Computed values

Ti2Mo2N3 (space group C2/m); rSCAN; theoretical VBM–CBM gap: 0.0 eV
SrLiAs (space group P63/mmc); PBEsol+D3(BJ) (remark: without LO-TO splitting); maximum zone-center phonon frequency (no LO-TO splitting): 417 cm^-1
BSi2As (space group I-42d), -1.5% (001) biaxial strain; hybrid DFT (HSE06); strain perpendicular to the (001) plane: 0.955 %
Ge3TiO8 (space group P2/m); PET-OMAD-S (machine-learned potential) (remark: without LO-TO splitting); maximum zone-center phonon frequency (no LO-TO splitting): 802 cm^-1
Mn4STe3 (space group R3m); hybrid DFT (HSE06) (remark: not the ground state); theoretical VBM–CBM gap: 1.2 eV
cobalt arsenic sulfide (CoAsS) (space group Pmn21), sheared by +2.4% between the [010] and [001] axes; DFT (r2SCAN) (remark: doubtful: the gap is so narrow that the bands may be crossed or inverted); theoretical direct band gap: 1.061 eV
CdSc2In (space group C2/m); SOGGA11; cell volume per atom: 24 Å3/atom
Mg2CoCu3 (space group R-3m); r²SCAN-L; ΔHf: 0.0 eV/atom
tin(II) selenide (SnSe) (space group Fmm2), under an applied pressure of 2 GPa; r²SCAN+rVV10; mean density of states in a window of roughly ±0.2 eV centred on EF: 0.133 states/eV per atom
MgCaSe2 (space group R3m); GAM; me*: 0.24 m_0
GaAl2BN4 (space group I-42m); PET-OMAD-S (machine-learned potential); K0: 221 GPa
Y6P3TeS2 (space group C2/m); optPBE-vdW; cell volume per atom: 24 Å3/atom
Pt4AgTiCu4 (space group Pmmm), -1.5% (100) biaxial strain; EAM (force field) (remark: doubtful: it relaxed to a cell whose proportions differ from the given one's by over 8%; without LO-TO splitting); maximum zone-center phonon frequency (no LO-TO splitting): 269 cm^-1
SrLaYF8 (space group C2); DFT (PBEsol); maximum phonon frequency at Γ (simulation cell): 442.8 cm^-1
BaAgSi3 (space group I4mm); DFT (PBEsol) (remark: without LO-TO splitting); maximum zone-center phonon frequency (no LO-TO splitting): 332 cm^-1
MgCd3S4 (space group P-43m); DFT (PBEsol); mean clamped-ion dielectric constant: 5.612; directionally averaged long-wavelength refractive index: 2.369; birefringence n∥ − n⊥ relative to the optic axis: 0.000